First-principles data

According to GGA-PBEsol, a (0 0 1)-oriented surface of vanadium platinum boride (VPtB) [Cmcm, No. 63] (5.8 Å film) has a work function of 4.44 eV.
At the r²SCAN level, a (1 0 1)-oriented surface of hafnium cobalt phosphide (Hf4CoP) [P4/mcc, No. 124] (6.1 Å film) shows a work function of 3.63 eV.